r²SCAN-D4//ωB97X-D3(BJ) predicts that the gas-phase reaction Si(CH3)3(NHSi(CH3)3) + cyclo[CH2SiH2CH2SiH2] → Si(CH3)3(CH2SiH2CH2SiH2NHSi(CH3)3) (second reactant: a molecular model of a carbosilane ring of two Si; surface modeled: a low-k organosilicate) (remark: not checked against measurements) has an activation enthalpy at 298 K (from separated reactants, singlet path) of 161.0 kJ/mol.

PBE0-D3(BJ) gives the gas-phase reaction Bi(NHMe)3 → BiH(NHMe)2 + HN=CH2 (remark: not checked against measurements) an activation enthalpy at 298 K (one step) of 171.6 kJ/mol and an activation entropy at 298 K and 1 bar (one step) of -1 J/(mol K).

r²SCAN-D4//ωB97X-D3(BJ) predicts that the gas-phase reaction between Ga(C2H5)3 and OH yielding Ga(C2H4)(C2H5)2 and H2O by abstraction (remark: the same calculation in ωB97M-V missed its lab check on activation energies; the saddle lies below the separated products) has an activation enthalpy at 298 K (from separated reactants, doublet path) of -147.3 kJ/mol.

ωB97M-V//ωB97X-D3(BJ) gives the gas-phase protolysis RhH(CO)4 + HI → RhI(CO)4 + H2 (remark: this method missed its lab check on activation energies) an activation enthalpy at 298 K (from separated reactants, singlet path) of 111.1 kJ/mol.

ωB97M(2)//PBE0-D3(BJ) gives the gas-phase reaction Al(OiPr)3 + H2O → Al(OH)(OiPr)2 + iPrOH (remark: not checked against measurements; the saddle lies below the separated products; the reactants first form a complex; the barrier from the reactants' complex may be much higher) an activation enthalpy at 298 K (one step, from separated reactants) of -56.1 kJ/mol.

ωB97M-V//PBE0-D3(BJ) in PySCF gives the gas-phase reaction SiH3OCH(CH2N(CH3)2)(CH3) → SiHOCH(CH2N(CH3)2)(CH3) + H2 (remark: this method missed its lab check on main-group barriers) an activation enthalpy at 298 K (one step) of 256.9 kJ/mol.

optB88-vdW//PBE0-D3(BJ) predicts that the gas-phase reaction Hf(N(CH3)2)3Cp → Hf(CH3NCH2)(N(CH3)2)Cp + HN(CH3)2 (remark: the same calculation in ωB97M-V missed its lab check on main-group barriers; the saddle lies below the separated products) has an activation enthalpy at 298 K (one step) of 127.7 kJ/mol.

r²SCAN-D4//ωB97X-D3(BJ) predicts that the gas-phase reaction MoCl5 + HOSiH2OSiH2OH → Mo(OSiH2OSiH2OH)Cl4 + HCl (second reactant: a molecular model of a pair of neighbouring silanols; surface modeled: silica) (remark: not checked against measurements; a proton relay through the neighboring OH wasn't searched, and can be far lower) has an activation enthalpy at 298 K (from separated reactants, doublet path) of -16.2 kJ/mol.

ωB97M-V//ωB97X-D3(BJ) predicts that the gas-phase reaction HfCl4 + SiH(OSiH3)3 → HfHCl3 + SiCl(OSiH3)3 (second reactant: a molecular model of a hydride; surface modeled: silica) (remark: not checked against measurements; the saddle lies below the separated products; another of the model's groups binds in the highest saddle, which may lie too low) has an activation enthalpy at 298 K (from separated reactants, singlet path) of 52.9 kJ/mol.

r²SCAN-D4//ωB97X-D3(BJ) gives the vapor-phase abstraction reaction of SiCl(CH3)3 with hydrogen atoms producing Si(CH3)3 and HCl (remark: the same calculation in ωB97M-V missed its lab check on activation energies) an activation enthalpy at 298 K (from separated reactants, doublet path) of 56.6 kJ/mol.

r²SCAN-D4//PBE0-D3(BJ) predicts that the gas-phase reaction LaEt3 + NH3 → LaEt2(NH2) + C2H6 (remark: not checked against measurements; the reactants first form a complex; the barrier from the reactants' complex may be much higher) has an activation enthalpy at 298 K (one step, from separated reactants) of -33.3 kJ/mol.

ωB97M(2)//ωB97M-V gives the gas-phase reaction In(OiPr) → InH + Me2CO (remark: not checked against measurements; the saddle lies below the separated products) an activation enthalpy at 298 K (one step) of 122.2 kJ/mol.